Crystal  Space group  Case  Functional  Remark  Result
hexagonal AgPdH3  P6_3/mmc  -  MACE-MPA-0 (machine-learned potential)  -  formation energy 0.10 eV per atom
Ti2PdNiZn2In2  P-4m2  -  AM05  -  density of states within about 0.2 eV of the Fermi level 0.533 states/eV per atom
rhombohedral Rb4MgP2  R-3m  -  HSE  -  electron effective mass 0.25 electron masses
hexagonal NiTaP2  P6_3/mmc  -  SevenNet-l3i5 (machine-learned potential)  -  formation energy -0.64 eV per atom
tetragonal SrCa3S4  P4/mmm  -  HSE  -  lattice constant a 4.103 Å; lattice constant c 11.57 Å; density 2.865 g/cm³; mean distance to the nearest neighbour 2.848 Å
cubic Sc3AlN4  Pm-3m  external pressure of 5 GPa  QSGW  -  computed smallest direct gap 1.474 eV
Cs3RbTlBr5  P1  -  MACE-MPA-0 (machine-learned potential)  -  transverse speed of sound in a polycrystal 1.161 km/s; elastic Debye temperature 107.1 K
rhombohedral CaZnSe2  R-3m  -  SG4  without LO-TO splitting  highest zone-center phonon 220 cm⁻¹